First-principles data

BeSnAsP (I212121), antisite tin on the beryllium sublattice (Sn_{Be}), at the defect's most favorable μ limit by r2SCAN with HSE06 band edges (remark: further charges may be stable) → E_f(q = +2, EF = E_VBM) 0.01 eV, E_f(q = 0, EF = E_VBM) 2.36 eV
Cs2Ni(NO3)4 (P-1), (010) surface, terminated by O (out of 3 O), with N, 2 O (out of 3 O) and O beneath, from the bulk band edges by HSE06 → ionization potential 7.8 eV